Calculated properties

HfO2 (space group Pca21), La on Hf's site next to N on O's site, charge 0, at a 4-fold site of O, C1 symmetry
functional: PBEsol at r²SCAN's lattice
remark: the structure may be metastable in r2SCAN
bond length N-O (at the defect): 1.515 Å